DFT results

| compound | symmetry | method | result |
|---|---|---|---|
| MnIr2Te6 | C2/m | r2SCAN meta-GGA | ρλ along the worst axis 38.6 ×10⁻¹⁶ Ω m²; current spin polarization 0.0 % |
| Nb12Sn3Ta | Pmmm | r2SCAN meta-GGA | ρλ along the worst axis 19.2 ×10⁻¹⁶ Ω m² |
| InNi12Sn3 | P4/mmm | r2SCAN meta-GGA | ρλ along the worst axis 38.0 ×10⁻¹⁶ Ω m²; current spin polarization 28 % |
| B4BaPt4 | I4/m | r2SCAN meta-GGA | ρλ along the worst axis 39.4 ×10⁻¹⁶ Ω m² |
| CoIr2Ti3 | Cmmm | r2SCAN meta-GGA | ρλ along the worst axis 24.7 ×10⁻¹⁶ Ω m² |
| PtRu2Zr3 | P4/mmm | r2SCAN meta-GGA | ρλ along the worst axis 12.9 ×10⁻¹⁶ Ω m² |
| Ce3Ga4Cl | I4/mcm | r2SCAN meta-GGA | ρλ along the worst axis 37.1 ×10⁻¹⁶ Ω m²; current spin polarization -29 % |
| Al8Mn4Yb | I4/mmm | r2SCAN meta-GGA | ρλ along the worst axis 27.0 ×10⁻¹⁶ Ω m² |
| ZrV5Mo6 | Immm | r2SCAN meta-GGA | ρλ along the worst axis 9.68 ×10⁻¹⁶ Ω m² |
| CaLaAl | C2/m | r2SCAN meta-GGA | ρλ along the worst axis 80.2 ×10⁻¹⁶ Ω m² |
| PdPt2Cu | Imma | r2SCAN meta-GGA | ρλ along the worst axis 7.78 ×10⁻¹⁶ Ω m² |
| SbSn5Y8 | I-4 | r2SCAN meta-GGA | ρλ along the worst axis 52.0 ×10⁻¹⁶ Ω m²; current spin polarization 80 % |
| LaSnSr | P6_3/mmc | r2SCAN meta-GGA | ρλ along the worst axis 31.4 ×10⁻¹⁶ Ω m² |
| Sn2TaTi5 | P-4m2 | r2SCAN meta-GGA | ρλ along the worst axis 17.4 ×10⁻¹⁶ Ω m²; current spin polarization 36 % |
| Ce2Rh2Tl | P4/mbm | r2SCAN meta-GGA | ρλ along the worst axis 21.4 ×10⁻¹⁶ Ω m² |
| LaNiZn | P-62m | r2SCAN meta-GGA | ρλ along the worst axis 20.7 ×10⁻¹⁶ Ω m² |